Calculated properties

Q: What does r²SCAN give for a neutral silver vacancy (V_{Ag}) (site 1 of 2) in Ag-In-Sn compound Ag6InSn [P4/mmm, No. 123] (32-atom cell)?
A: The N(E) within ~0.4 eV of E_F is 0.327 states/eV per atom.

Q: What does EAM (force field) give for PdAuPb4 [I422] (remark: doubtful: it relaxed to a cell whose proportions differ from the given one's by over 8%)?
A: The G_H is 10.14 GPa, the VRH Young's modulus is 28.73 GPa, the frequency of the highest optical mode at Γ in the computed cell is 137.9 cm^-1, the VRH Poisson's ratio is 0.416, the longitudinal wave velocity of the polycrystalline aggregate is 2.407 km/s and the S-wave velocity of the polycrystalline material is 0.912 km/s.

When AlSb (zincblende, F-43m) is measured, the work function is 4.86 eV.
Q: What does rev-vdW-DF2 give for the (100) surface of AlSb [I-4m2] (21.7 Å film)?
A: The workfunction is 4.3 eV.

Task: estimate the r²SCAN result for the (111) surface of NaTl-type LiZn [Fd-3m] (10.5 Å film).
Answer: workfunction 2.8 eV